Formula, Space group, System, Theory, Remark, Electron affinity [eV], expt.
β-disodium disulfide, -, "(11-20) surface plane, 11.3 Å thick film", LDA, -, 2.99, -
3R-MoSSe, -, "sheet, 3L", HSE, doubtful, 5.29, -
alpha-cristobalite silicon(IV) oxide, -, "(0 0 1) surface plane, 5.3 Å thick film", PBE+D3(BJ), -, 4.63, SiO2 (amorphous): electron affinity = 0.9 eV (298 K)
Sn3Te4Se2, -, sheet, revPBE, -, 5.18, -
titanium(IV) oxide, No. 152, "(10-11) surface plane, 3.9 Å thick film", GGA-PBEsol, -, 4.80, TiO2 (phase not stated): electron affinity = 3.9 eV
M'-YTaO4, P2/c, "(010) surface, 11.1 Å film", LDA, -, 3.71, -
GeS, -, sheet, HSE03, -, 3.14, -
BiSbTe3, No. 160, "sheet, 2L", PBE+D3, -, 4.37, -
LiBiCl4, No. 12, "sheet, 2L", PBE0@PBE, -, 3.96, -
zinc-blende indium monophosphide, No. 216, "(1 1 0) surface plane, 8.4 Å thick film", LDA, -, 4.00, "electron affinity = 4.38 eV (single crystal, (110) face, photoelectric threshold minus gap)"
Sn3S5Se, No. 146, "sheet, 3L", PBE+D3(BJ), doubtful, 5.41, -
dibismuth triselenide, -, sheet, GGA-PBEsol, -, 5.12, -
Y2ClF, R3m, "(11-20) surface, 7.4 Å film", LDA, -, 2.44, -
In3PAsSb, No. 44, "(1 0 0) surface plane, 10.9 Å thick film", LAK, -, 3.95, -
HfSn2S5Se, -, sheet, GGA-PBE, doubtful, 5.45, -
r-boron nitride, No. 160, "sheet, 3L", LDA, doubtful, 2.07, "BN (cubic, F-43m): electron affinity = -0.3 eV"
Cd3ZnSe2Te2, Cm, "(010) surface, 11.1 Å film", GGA-PBE, -, 4.16, -
wurtzite MgO, P63mc, "(11-20) surface, 9.9 Å film", r²SCAN, -, 2.16, "MgO (rocksalt, Fm-3m): electron affinity = 0.85 eV (300 K)"
Al2BAs3, P3m1, "(11-20) surface, 3.8 Å film", HSE, -, 3.63, -
dicalcium nitride hydride, No. 164, "(11-20) surface plane, 3.5 Å thick film", HSE, -, 1.15, -
β-zirconium chloronitride, -, "sheet, 2L", PBE+D3(BJ), -, 4.75, -
corundum-type In2O3, R-3c, "(0001) surface, 7.3 Å film", GGA-PBE, -, 5.12, In2O3 (Ia-3): electron affinity = 4.5 eV
In2Ga4SeS5, -, "neutral sulfur vacancy defect (site 1 of 5) in a sheet, calculated in a cell of 36 atoms", HSE, doubtful, 4.53, -
zinc-blende tin monocarbide, -, "(1 1 0) surface plane, hydrogen-terminated film, 7.1 Å thick", WC, -, 2.37, -
ordered Sb2S0.5SeTe1.5, No. 8, "sheet, 1 ML", PBE+D3, doubtful, 4.39, -
ordered In0.5Ga0.5As0.5Sb0.5, No. 156, "(11-20) surface plane, 6.4 Å thick film", AM05, -, 4.34, -
B2NP, No. 156, "(11-20) surface plane, 5.8 Å thick film", GGA-PBE, -, 4.41, -
TiGeO4, No. 65, "(0 1 0) surface plane, 9.6 Å thick film", PBE0, -, 5.93, -
ordered BiSbS1.5TeSe0.5, No. 8, "sheet, 1 ML", SCAN, doubtful, 4.36, -
MnP2SnSeS5, -, sheet, r²SCAN, doubtful, 4.04, -
rutile germanium(IV) oxide, No. 136, "(1 0 1) surface plane, 4.8 Å thick film", GGA-PBEsol, -, 4.85, -
zinc-blende GaSb, F-43m, "(110) surface, 11.0 Å film", GGA-PBE, -, 4.06, "electron affinity = 4.06 eV (single crystal, (110) face, photoelectric threshold minus gap)"